DFT (r2SCAN) run on Pb2Tb2O7 (space group Fd-3m) finished: electron effective mass = 0.33 m_0
DFT (r2SCAN) run on RbSnF₅ (space group C2/c, no. 15) finished: electron effective mass = 0.82 m_0
r2SCAN+U run on Ba₂LaMoO₆ (space group P2₁/c, no. 14) finished: electron effective mass = 1.10 m_0
DFT (r2SCAN) run on Na2BeF4 (space group P21/c) finished: electron effective mass = 0.63 m_0
r2SCAN+rVV10 run on NaPbAuS₂ (space group P2/c, no. 13) finished: electron effective mass = 0.33 m_0
r2SCAN+rVV10 run on CuIn₅Se₈ (space group C2, no. 5) finished: electron effective mass = 0.12 m_0
r2SCAN+rVV10 run on Ag₂AmBr₈ (space group C2/m, no. 12) finished: electron effective mass = 8.70 m_0
r2SCAN+rVV10 run on C20H14O10Zn (space group P-1) finished: electron effective mass = 6.80 m_0
r2SCAN+rVV10 run on MnScInSe3 (space group P21/m) finished: electron effective mass = 0.95 m_0
DFT (r2SCAN) run on Rb2CuRhCl6 (space group Fm-3m) finished: electron effective mass = 0.47 m_0
DFT (r2SCAN) run on RbC₄O₂N₂H₃S (space group C2/m, no. 12) finished: electron effective mass = 3.00 m_0
r2SCAN+rVV10 run on Rb₃Nb₂S₁₁ (space group P2₁/c, no. 14) finished: electron effective mass = 6.60 m_0
DFT (r2SCAN) run on Na2HoIO6 (space group P21/c) finished: electron effective mass = 0.71 m_0
DFT (r2SCAN) run on Ca₂La₂MgTi₃O₁₂ (space group P2₁/c, no. 14) finished: electron effective mass = 1.00 m_0
DFT (r2SCAN) run on Fr₂NbF₆ (space group C2/m, no. 12) finished: electron effective mass = 46.00 m_0
DFT (r2SCAN) run on Sr₁₀Mg₅WMo₄O₃₀ (space group P1̄, no. 2) finished: electron effective mass = 2.20 m_0
r2SCAN+rVV10 run on Ga₄GeSb₂Se (space group I4̄2m, no. 121) finished: electron effective mass = 0.09 m_0
r2SCAN+U+rVV10 run on Ca₃VCl₈ (space group R3̄m, no. 166) finished: electron effective mass = 2.30 m_0
DFT (r2SCAN) run on Rb2InGaF6 (space group R-3) finished: electron effective mass = 0.96 m_0
r2SCAN+rVV10 run on Na₂SrThTe₄ (space group P2/m, no. 10) finished: electron effective mass = 0.71 m_0
DFT (r2SCAN) run on Ba2Mg12Sn7 (space group P-3) finished: electron effective mass = 0.51 m_0
r2SCAN+rVV10 run on TlF (space group P4/nmm, no. 129) finished: electron effective mass = 0.36 m_0
DFT (r2SCAN) run on CsIn(HPO₄)₂ (space group P2₁/c, no. 14) finished: electron effective mass = 0.54 m_0
DFT (r2SCAN) run on BiRhSe (space group P2₁3, no. 198) finished: electron effective mass = 0.68 m_0
r2SCAN+rVV10 run on CsSmZnTe3 (space group Cmcm) finished: electron effective mass = 0.55 m_0
r2SCAN+rVV10 run on C₉H₆EuN₃O₇ (space group P1̄, no. 2) finished: electron effective mass = 14.00 m_0
r2SCAN+rVV10 run on Tl4SnS4 (space group P21/c) finished: electron effective mass = 0.68 m_0
r2SCAN+rVV10 run on RbCu₂Sc₃Te₆ (space group C2/m, no. 12) finished: electron effective mass = 0.67 m_0
DFT (r2SCAN) run on Ba₃ZnOs₂O₉ (space group P6₃/mmc, no. 194) finished: electron effective mass = 8.90 m_0
r2SCAN+U run on Ruddlesden-Popper Sr₂MnO₄ finished: electron effective mass = 0.43 m_0
r2SCAN+U run on ZrV₂F₈ (space group C2/m, no. 12) finished: electron effective mass = 4.70 m_0
DFT (r2SCAN) run on La₃AlTiS₇ (space group P6₃, no. 173) finished: electron effective mass = 1.50 m_0